First-principles data

isolated slab with 2 metal-atom layers built from bulk P42/nmc Hf0.5Zr0.5O2 in the (110) orientation, 2 O replaced (2 F for each) per 26 Å² surface cell per side, layer-by-layer Hf/Zr ordering, indices of the 3.6 × 3.6 × 5.2 Å bulk cell
functional: HSE06 on r2SCAN+rVV10 geometries
remark: not checked against measurements; the film left that phase as it relaxed, and what it became depends on the search; the k-mesh can miss a band edge
ionization energy averaged over both surfaces: 8.62 eV
Eea averaged over the two sides: 2.75 eV
computed band gap Eg (counting any surface states): 5.88 eV

isolated slab with 6 metal-atom layers built from bulk P42/nmc ZrO2 in the (001) orientation, indexing cell: 3.6 × 3.6 × 5.2 Å, supercell: 2×1, surfaces: bare
functional: HSE06 on r2SCAN+rVV10 geometries
remark: not checked against measurements; the k-mesh can miss a band edge
ionization energy averaged over both surfaces: 8.33 eV
Eea averaged over the two sides: 3.32 eV
computed band gap Eg (counting any surface states): 5.01 eV

a free-standing (011) film of 8 cation layers cut from polar orthorhombic (Pca21) HfO2, polar axis c, with 1 × (F⁻ added on the positive face and H⁺ added on the negative face) per 37 Å² cell
functional: r2SCAN+rVV10
remark: the same calculation in HSE06 missed its lab check; sensitive to the arrangement of H; the k-mesh can miss a band edge
bulk-referenced IP on the positive side of the polarization: 8.73 eV
ionization energy from the bulk VBM at the negative polar surface: 6.18 eV

4-cation-layer free-standing (10-10) slab of hexagonal wurtzite GaN (P63mc), zero adsorbate coverage
functional: r2SCAN+rVV10
remark: the same calculation in HSE06 missed its lab check; the k-mesh can miss a band edge
ionization energy from the bulk VBM averaged over both surfaces: 6.09 eV